trigonal calcium nitride fluoride (Ca2NF) (P-3m1, #164) / DFT (PBE) (remark: doubtful) / mh* (harmonic average over directions) 1.309 mₑ
trigonal Pb3HfZr2O9 (P3m1, #156), (0001) in-plane biaxial strain of +1.5% / DFT (PBEsol) / computed band gap Eg 2.95 eV